[PBEsol on HSE06 geometries] β-Ga₂O₃ (space group C2/m), germanium–beryllium complex (Ge_{Ga}–Be_{Ga}), charge +1, spin 1/2, on the Ga site with 4 O at a mean 1.84 Å and the Ga site with 4 O at a mean 1.84 Å, about C1 symmetry, nucleus: O with 1 Be at 1.60 Å and 2 Ga at 1.84 to 1.95 Å, 2.65 Å from the atom with the most spin: ¹⁷O A_iso = -6.00 MHz, anisotropic part b of the ¹⁷O hyperfine interaction (A∥ = a_iso + 2b) = -16.2 MHz, ¹⁷O NQCC = 4.15 MHz, Voronoi spin population of the atom = 0.104 electrons
[r2SCAN] diffusion of the pair of substitutional Si and a vacancy on Hf sites along the (100) twin boundary in monoclinic HfO2, charge -4 (remark: this method missed its lab check; no finite-size charge correction): migration activation energy Ea,m parallel to [010] = 4.17 eV, migration activation energy Ea,m parallel to [001] = 4.01 eV, excess migration barrier over bulk for the easiest direction = -0.21 eV
[r²SCAN+rVV10] Si• dangling bond, back-bonded to C, C and O, near the SiO₂/3C-SiC(001) interface, 0.7 Å into the 3C-SiC from interface 1, total charge 0, reaction: Si• + H2 → Si-H + H (remark: one path at one site in one model; the end is hardly a minimum; the same calculation in HSE06 missed its lab check): barrier height for the reverse reaction = 0.02 eV, EFS − EIS = 0.67 eV
[HISS] V_O in a-In-Hf-Zn-O (In:Hf:Zn = 3:1:2), mean over sites, Fermi level at the conduction band minimum, against ½O2 (remark: a learned potential made the glass; not checked against measurements): formation energy of the defect in the +2 charge state = 4.12 eV